Within GGA-PBEsol, a neutral vacancy on the bromine sublattice (V_Br) in rutile-type calcium dibromide (24-atom supercell) is found to have a net spin moment of the cell of 1 μB and a largest spin moment on one atom of 0.032 μB. Co substituting for B in LiBO2 [I-42d] (1 in 8) was studied in GGA-PBEsol, where its net spin moment of the cell equals 4 μB and its largest spin moment on one atom equals 2.771 μB. Li substituting for Cd in MgCdCl4 [C2/m] (1 in 6) was studied in PBE+D3 (remark: doubtful), where its net spin moment of the cell equals 0.002 μB and its largest spin moment on one atom equals 0.001 μB. A bismuth atom occupying a germanium lattice site (Bi_Ge) in zinc-blende Si0.5Ge0.5 (1 out of 16) was studied in DFT-LDA (remark: doubtful), where its net spin moment of the cell equals 0.002 μB and its largest spin moment on one atom equals 0.000 μB. A carbon atom occupying a nitrogen lattice site (C_N) (site 1 of 6) in In2Ga3YN6 [P3m1] (C doping level: 5.56%) was studied in GGA-PBEsol (remark: doubtful), where its net spin moment of the cell equals 0.120 μB and its largest spin moment on one atom equals 0.029 μB. Within PBE+U, an aluminum atom occupying a titanium lattice site (Al_Ti) (site 1 of 2) in ordered Hf0.25Zr0.25Ti0.5O2 [Cm] (1 out of 6) is found to have a net spin moment of the cell of 1 μB and a largest spin moment on one atom of 0.233 μB. Within rev-vdW-DF2, Fe substituting for Mo (next to 6 Se) in MoSeTe [P-6m2] (1 in 8) (remark: doubtful) is found to have a net spin moment of the cell of 2.001 μB and a largest spin moment on one atom of 1.784 μB. A tellurium atom occupying an iodine lattice site (Te_I) (site 4 of 4) in bismuth(I) iodide [P-1] (1 out of 16) was studied in DFT-LDA (remark: doubtful), where its net spin moment of the cell equals 0.381 μB and its largest spin moment on one atom equals 0.103 μB. A strontium atom occupying a lanthanum lattice site (Sr_La) in lanthanum orthoniobate [I4_1/a] (1 out of 4) was studied in r2SCAN meta-GGA, where its net spin moment of the cell equals 1 μB and its largest spin moment on one atom equals 0.080 μB. A germanium atom occupying a gallium lattice site (Ge_Ga) (next to 3 As and 1 Sb) in In2GaSbAs2 [P3m1] (1 out of 6) was studied in r2SCAN meta-GGA (remark: doubtful), where its net spin moment of the cell equals 0.111 μB and its largest spin moment on one atom equals 0.014 μB. Within RPBE, a neutral Ge vacancy (site 1 of 2) in HfGe2SiO8 [P2] (24-atom cell) is found to have a net spin moment of the cell of 4 μB and a largest spin moment on one atom of 0.625 μB. Within r2SCAN meta-GGA, a neutral vacancy on the sulfur sublattice (V_S) in RbLaS2 [R-3m] (28-atom supercell) (remark: doubtful: the moment doesn't fit the electron count, so bands are partly filled on this k-mesh) is found to have a net spin moment of the cell of 1.098 μB and a largest spin moment on one atom of 0.042 μB. Within r2SCAN meta-GGA, a neutral vacancy on the zirconium sublattice (V_Zr) (site 2 of 2) in ordered ZrSi0.5Ge0.5O4 [C2] (24-atom supercell) is found to have a net spin moment of the cell of 4.001 μB and a largest spin moment on one atom of 0.645 μB. Within WC, a strontium atom occupying a potassium lattice site (Sr_K) (site 1 of 4) in K6BiSbS8 [Cm] (Sr doping level: 8.33%) (remark: doubtful) is found to have a net spin moment of the cell of 0.027 μB and a largest spin moment on one atom of 0.065 μB. A carbon atom occupying a nitrogen lattice site (C_N) (next to 3 Ge) in ordered Ge1.5Si1.5N4 [P-6] (1 out of 16) was studied in optB86b-vdW, where its net spin moment of the cell equals 1 μB and its largest spin moment on one atom equals 0.370 μB. Within vdW-DF, Co substituting for Ni in NiFeSb [R3m] (1 in 8) (remark: doubtful: the moment doesn't fit the electron count, so bands are partly filled on this k-mesh) is found to have a net spin moment of the cell of 0.733 μB and a largest spin moment on one atom of 2.981 μB. A neutral vacancy on the phosphorus sublattice (V_P) (site 2 of 2) in ordered InP0.75Sb0.25 [I-42m] (32-atom supercell) was studied in PBE+D3(BJ) (remark: doubtful), where its net spin moment of the cell equals 0.331 μB and its largest spin moment on one atom equals 0.066 μB. Within GGA-PBEsol, a neutral vacancy on the hafnium sublattice (V_Hf) (site 2 of 2) in ordered Hf0.75Zr0.25O2 [P2/m] (24-atom supercell) is found to have a net spin moment of the cell of 3.94 μB and a largest spin moment on one atom of 0.591 μB. Within r2SCAN meta-GGA, a mercury atom occupying a lithium lattice site (Hg_Li) (site 2 of 2) in ordered LiTa0.5Nb0.5O3 [R3] (1 out of 8) is found to have a net spin moment of the cell of 0.955 μB and a largest spin moment on one atom of 0.097 μB. A nitrogen atom occupying an oxygen lattice site (N_O) (site 2 of 2) in ZnFe2HfO6 [R3] (1 out of 24) was studied in GGA-PBE, where its net spin moment of the cell equals 1 μB and its largest spin moment on one atom equals 3.515 μB. Sb substituting for Si in α-cristobalite SiO2 [P41212] (12.5% Sb) was studied in DFT-LDA, where its net spin moment of the cell equals 1 μB and its largest spin moment on one atom equals 0.192 μB. Within GGA-PBE, a vanadium atom occupying a molybdenum lattice site (site 2 of 2) in ordered W0.5Mo0.5SSe [Pm] (1 out of 4) (remark: doubtful) is found to have a net spin moment of the cell of 0.175 μB and a largest spin moment on one atom of 0.068 μB. Within DFT-LDA, a chlorine atom occupying an oxygen lattice site (Cl_O) (site 2 of 6) in titanium orthosilicate [P2] (1 out of 24) is found to have a net spin moment of the cell of 1 μB and a largest spin moment on one atom of 0.474 μB. Within GGA-PBEsol, a neutral Cl vacancy (site 3 of 3) in KNa4Cl5 [Immm] (30-atom cell) is found to have a net spin moment of the cell of 1.002 μB and a largest spin moment on one atom of 0.014 μB.